First-principles data

[HSE06] LiMnPO4 (Pnma) (remark: not the ground state): calculated electronic band gap = 4.8 eV